Computed values

Al adatom on a free-standing 1T-HfS₂ monolayer with a nearest-neighbour S divacancy across the layer, one vacancy in the top and one in the bottom face, adatom at its binding site | r2SCAN+rVV10 | q_Bader(Al) 0.55 e | shortest Al-S distance 2.37 Å | shortest Al-Hf distance 2.79 Å
β-trisilicon tetranitride, hydrogen replacing nitrogen (HN), threefold-axis N site (2c), charge state 0, off-site H configuration, defect density 1 × 10^20 cm^-3, isotropic average | HSE06 (partly with r2SCAN force constants) + T-matrix and Boltzmann transport (remark: the same calculation in r2SCAN missed its lab check; this method makes the pure crystal's conductivity far too high; rough, as an atom is too loosely held to be harmonic) | thermal conductivity (lattice part, 200 K) 105 W m⁻¹ K⁻¹ | thermal conductivity (lattice part, 400 K) 64.5 W m⁻¹ K⁻¹ | thermal conductivity (lattice part, 600 K) 47.6 W m⁻¹ K⁻¹